{"formula": "silicon (Si)", "case": "complex formed by a Ni interstitial defect and a substitutional S impurity, charge +2, atom: S with 1 Ni at 2.16 Å and 3 Si at 2.31 to 2.55 Å, part of the defect", "xc": "r2SCAN ΔSCF", "remark": "such values missed their lab check, which had only other elements; one k-point can split like atoms by about 0.3 eV", "S 2p BE shift due to initial-state effects, relative to the S-on-Si defect at q = 0 [eV]": 0.88}